r2SCAN gives the (111) facet of bismuth manganese scandium oxide (Bi₂MnScO₆) (C2/c) a surface energy γ of 0.8 J/m2.